First-principles data

compound, case, functional, remark, "Fermi level, counted upwards from the conduction band minimum, at which the ion takes two electrons and parts into a neutral O vacancy and a distant ion (charge +1) [eV]"
one F atom replacing one O atom in amorphous In-Ga-Zn oxide (In:Ga:Zn atomic ratio 1:1:4), "O site with Ga–O = 1.84 Å, Zn–O = 1.99, 2.25 Å and In–O = 2.18 Å before defect formation", DD-PBE0, a learned potential made the glass; not checked against measurements; one site in one model, 0.10
Cl_O defect in a-In-Zn-O (In/Zn = 1/2), "at the oxygen position bound to zinc at 1.92, 1.99 and 2.08 Å and to indium at 2.10 Å before defect formation", r²SCAN, a learned potential made the glass; not checked against measurements; one site in one model, 0.73
F on O's site in amorphous In-Ga oxide (In:Ga = 1:5), "at an O site originally bonded to Ga at 1.80 Å, Ga at 1.85 Å, Ga at 1.95 Å", HISS, a learned potential made the glass; not checked against measurements; one site in one model, -0.38
one F atom replacing one O atom in amorphous In-Ga-Zn oxide (In:Ga:Zn atomic ratio 4:2:3), "O site, first coordination shell in the undefected structure: 3 In at 2.05, 2.10, 2.11 Å", HISS, a learned potential made the glass; not checked against measurements; one site in one model, 0.24
one F atom replacing one O atom in amorphous In-Ga-Zn oxide (In:Ga:Zn atomic ratio 5:1:6), "at the oxygen position bound to zinc at 1.94, 1.97 and 2.03 Å and to indium at 2.10 Å before defect formation", r²SCAN, a learned potential made the glass; not checked against measurements; one site in one model, 1.24
F on O's site in amorphous In-Zn oxide (In:Zn = 1:3), "at an O site originally bonded to Zn at 1.99 Å, Zn at 2.02 Å, In at 2.13 Å, In at 2.30 Å", HSE06, a learned potential made the glass; not checked against measurements; one site in one model; includes a lasting rearrangement of the glass, 0.92
one Cl atom replacing one O atom in a-InGaZnO₄, "O site originally coordinated by Ga (1.83 Å) and three In (2.11, 2.18 and 2.27 Å)", HISS, a learned potential made the glass; not checked against measurements; one site in one model; a lower form of another sort isn't counted, -0.69
F_O defect in a-In-Zn-O (In/Zn = 1/1), "original local environment of the O site: 2 Zn at 1.96 and 2.22 Å, 2 In at 2.09 and 2.14 Å", DD-PBE0, a learned potential made the glass; not checked against measurements; one site in one model, 0.44
F_O defect in a-Ga-Zn-O (Ga/Zn = 1/2), "O site originally coordinated by Ga (1.85 Å) and three Zn (1.97, 2.02 and 2.12 Å)", r²SCAN, a learned potential made the glass; not checked against measurements; one site in one model, 0.50
F_O defect in a-Ga-Zn-O (Ga/Zn = 1/1), O site originally coordinated by Ga (1.79 Å) and two Zn (1.90 and 1.95 Å), HSE06, a learned potential made the glass; not checked against measurements; one site in one model, -0.16
one F atom replacing one O atom in a-Ga₂O₃, "O site, first coordination shell in the undefected structure: 3 Ga at 1.82, 1.87, 2.16 Å", DD-PBE0, a learned potential made the glass; not checked against measurements; one site in one model, -0.60